Simulation summary

compound & symmetry & theory & remark & ΔH$_f$ [eV atom⁻¹] \\
\hline
YLaBC$_2$ & No. 107 & LDA & doubtful: it includes the strain energy of another functional's geometry & -0.34 \\
Sn$_3$CuAuCo & No. 164 & r2SCAN+rVV10 & - & -0.04 \\
Ga$_3$SiCP$_3$ & No. 6 & GGA-PBEsol & - & -0.12 \\
RhLaPF & No. 129 & r2SCAN+SOC & doubtful: it includes the strain energy of another functional's geometry & -2.36 \\